Sr5Pt2Zn5 [Cmcm]
functional: r2SCAN meta-GGA
shear modulus: 18 GPa
modulus of elasticity: 48 GPa

Ti8Rh7Al15 [Imm2]
functional: r2SCAN meta-GGA
V/N: 15.0 Å³ per atom